Calculated properties

crystal, space group, method, result
cubic TiFeIrAl, F4̄3m, r2SCAN shifted to the HSE06 gap, long-wavelength limit of the optical refractive index n∞ 4.47; ion-clamped dielectric constant 19.9; n(589 nm) 5.57; energy at which direct absorption first reaches 1 per micrometre 1.75 eV; calculated absorption onset relative to the band gap 0.14 eV; energy at which direct absorption first reaches 10 per micrometre 1.95 eV
Y4TeSe3, Pm-3m, r2SCAN+rVV10, R(450 nm) 13 %; R(550 nm) 47 %; R(633 nm) 72 %; R(650 nm) 75 %